- Cd3HgS2Se2 (R3m), +1% biaxial strain in the (10-10) plane: PBEsol lowest optical phonon frequency at Γ (imaginary shown as negative) 24.11 cm⁻¹
- TlAsF4 (C2): DSH+SOC calculated band gap 7.48 eV